formula & method & remark & result \\
\hline
a-SiO2/mostly crystalline HfO2 interface with a 50/50 Ta/Tl mixed-oxide layer & r2SCAN with HSE06's opening & a learned potential made the glass & calculated slab gap 4.460 eV \\
cubic BP(110)/orthorhombic BaTiO3(010) heterojunction & r2SCAN+rVV10 with HSE06 band edges & - & valence offset (film less substrate) 2.72 eV; conduction offset (film less substrate) 1.16 eV \\